DFT-HSE06 run on 4H-SiC, chlorine–hydrogen complex (Cl_C–H_i), on the hexagonal site of C, net spin 1 μB at charge +1 and 0 μB at charge 0, in a metastable form at charge +1 (remark: from an extrapolated curve; such barriers missed their lab check, and real ones can be far lower) finished: classical barrier to hole trapping by the defect in charge state 0, from configuration-coordinate curves = 2.07 eV
DD-r2SCAN run on Si, sulfur–sulfur complex (S_Si–S_Si), net spin 1 μB at charge +1 and 0 μB at charge 0 (remark: depends on the cell's size; from an extrapolated curve; such barriers missed their lab check, and real ones can be far lower) finished: classical activation energy for electron capture at charge +1, from the CC diagram = 0.67 eV
HISS run on cubic In2O3, hafnium–vacancy complex (Hf_In–V_O), on the In site with 6 O neighbours at a mean 2.19 Å, net spin 1 μB at charge +2 and 0 μB at charge +1 (remark: the pair isn't bound at some charges; the host also self-traps holes; such barriers missed their lab check, and real ones can be far lower) finished: classical barrier to hole trapping by the defect in charge state +1, from configuration-coordinate curves = 0.95 eV
DFT-HSE06 run on beta-Si3N4 (P63/m, #176), titanium–vacancy complex (Ti_Si–V_N), on the N site with 3 Si neighbours at a mean 1.73 Å, net spin 0 μB at charge +3 and 1 μB at charge +2, in a metastable form at charge +3 (remark: one charge is never the lowest (negative U); such barriers missed their lab check, and real ones can be far lower) finished: classical barrier to hole trapping by the defect in charge state +2, from configuration-coordinate curves = 0.21 eV, non-radiative hole-capture barrier by Marcus theory, starting from charge state +2 = 0.15 eV
DD-r2SCAN run on GaN, magnesium–vacancy complex (Mg_Ga–V_Ga), net spin 2 μB at charge +2 and 1 μB at charge +1 (remark: the same atoms are lower as another defect; from an extrapolated curve; such barriers missed their lab check, and real ones can be far lower) finished: classical activation energy for electron capture at charge +2, from the CC diagram = 2.24 eV, classical barrier to hole trapping by the defect in charge state +1, from configuration-coordinate curves = 0.00 eV
DFT-r2SCAN run on β-Ga2O3 (C2/m), Hf on Ga's site next to a vacancy of Ga, on the Ga site with 4 O neighbours at a mean 1.84 Å and the Ga site with 4 O neighbours at a mean 1.84 Å, net spin 1 μB at charge -1 and 0 μB at charge -2, in a metastable form at charge -1 (remark: it has rearranged away from the named sites; one charge is never the lowest (negative U); such barriers missed their lab check, and real ones can be far lower) finished: classical activation energy for electron capture at charge -1, from the CC diagram = 0.28 eV
DFT-HSE06 run on m-HfO2, nitrogen–tantalum complex (N_O–Ta_Hf), on the O site with 3 Hf neighbours at a mean 2.08 Å, net spin 1 μB at charge +3 and 0 μB at charge +2, in a metastable form at charge +3 (remark: one charge is never the lowest (negative U); the pair isn't bound at some charges; such barriers missed their lab check, and real ones can be far lower) finished: classical activation energy for electron capture at charge +3, from the CC diagram = 2.14 eV, Eb (Marcus), electron capture, q = +3 = 1.84 eV
DFT-r2SCAN run on alpha-quartz SiO2 (P3221, #154), carbon–fluorine complex (C_Si–F_O), net spin 0 μB at charge +1 and 1 μB at charge 0, in a metastable form at charge 0 (remark: the carrier changes its orbital on the way; from an extrapolated curve; such barriers missed their lab check, and real ones can be far lower) finished: classical activation energy for electron capture at charge +1, from the CC diagram = 0.01 eV
DFT-r2SCAN run on monoclinic ZrO2, nickel on the zirconium site, net spin 1 μB at charge +1 and 2 μB at charge 0 (remark: the same atoms are lower as another defect; the spin is unsure; a lower electronic state was found; the host also self-traps holes; such barriers missed their lab check, and real ones can be far lower) finished: classical barrier to hole trapping by the defect in charge state 0, from configuration-coordinate curves = 0.02 eV, non-radiative hole-capture barrier by Marcus theory, starting from charge state 0 = 0.02 eV
HISS run on alpha-Al2O3 (R-3c, #167), fluorine–vacancy complex (F_O–V_O), net spin 0 μB at charge +1 and 1 μB at charge 0, in a metastable form at charge +1 (remark: from an extrapolated curve; such barriers missed their lab check, and real ones can be far lower) finished: classical activation energy for electron capture at charge +1, from the CC diagram = 0.00 eV
HISS run on GaAs, boron–vacancy complex (B_Ga–V_As), net spin 1 μB at charge 0 and 0 μB at charge -1, in a metastable form at charge 0 (remark: the same atoms are lower as another defect; a lower electronic state was found; the pair isn't bound at some charges; one vibration describes it poorly; such barriers missed their lab check, and real ones can be far lower) finished: classical activation energy for electron capture at charge 0, from the CC diagram = 0.00 eV, Eb (Marcus), electron capture, q = 0 = 0.00 eV
DFT-HSE06 run on rutile SnO2 (P42/mnm), vanadium (V, which isn't a vacancy) on Sn's site, net spin 0 μB at charge +1 and 1 μB at charge 0 (remark: such barriers missed their lab check, and real ones can be far lower) finished: classical activation energy for electron capture at charge +1, from the CC diagram = 0.07 eV, Eb (Marcus), electron capture, q = +1 = 0.14 eV, classical barrier to hole trapping by the defect in charge state 0, from configuration-coordinate curves = 0.03 eV, non-radiative hole-capture barrier by Marcus theory, starting from charge state 0 = 0.00 eV